crystal & symmetry & system & theory & remark & result & measured \\
\hline
monoclinic Cs5HF4 & No. 12 & - & SevenNet-l3i5 (machine-learned potential) & - & G_Hill 8.70 GPa; VRH-averaged elastic modulus E 21.89 GPa; ν_VRH 0.257; longitudinal wave speed c_L in a polycrystal 2.530 km/s; isotropic aggregate V_S 1.446 km/s; Debye temperature from elastic constants 154.7 K & - \\
monoclinic K2MgZnSTe2 & No. 8 & - & DFT-LDA & - & formation enthalpy -0.99 eV per atom & - \\
orthorhombic Al2Se3 & No. 44 & - & DFT (PBEsol) & - & calculated E_g 1.38 eV & Al2Se3 (defect wurtzite, P63mc): band gap = 3.1 eV (300 K) \\
cubic ScIr2Ga & No. 225 & - & HSE12 & without LO-TO splitting & top zone-centre optical mode 306 cm^-1 & - \\
monoclinic CsInSe2 & No. 15 & - & GW (G0W0@HSE06) & - & calculated E_g 3.74 eV & CsInSe2 (phase not stated): band gap = 2.81 eV \\
cubic In4BiSb3 & No. 215 & ε_[001] = +2.4%, uniaxial & CAM-B3LYP & doubtful: the cell may not be fully relaxed & average volume per atom 35.5 Å3/atom & - \\
tetragonal Sc6Co3NiZn2 & No. 107 & - & PBEsol+SOC & - & density of states within about 0.4 eV of the Fermi energy 0.648 states/eV per atom; maximum site-projected spin moment 0.434 Bohr magnetons; max. abs. orbital moment on a single atom 0.025 Bohr magnetons & - \\
monoclinic Na2Al2P2S & No. 12 & - & PET-OMat-S (machine-learned potential) & - & G_Hill 19.47 GPa; VRH-averaged elastic modulus E 49.12 GPa; ν_VRH 0.262; longitudinal wave speed c_L in a polycrystal 5.356 km/s; isotropic aggregate V_S 3.043 km/s; Debye temperature from elastic constants 360.1 K & - \\